With r2SCAN meta-GGA, we obtain for molybdenum disilicide (space group P6222, No. 180) (C40 crystal, shear plane (0001), shear direction [-12-10], cell otherwise free to relax) (remark: treated as a metal, though r2SCAN gives it a small gap) a length of the most stretched Mo–Si bond at 22.8% shear strain of 2.756 Å and a length of the most stretched Mo–Si bond at 24.5% shear strain of 2.648 Å. With r2SCAN meta-GGA, we obtain for trimolybdenum silicide (space group Pm-3n, No. 223) (Cr3Si-type phase, stretched in the [110] direction under uniaxial stress conditions) a length of the most stretched Mo–Si bond at 12.5% tensile strain of 3.052 Å, a length of the most stretched Mo–Si bond at 15% tensile strain of 3.119 Å and a length of the most stretched Mo–Si bond at 17.5% tensile strain of 3.187 Å.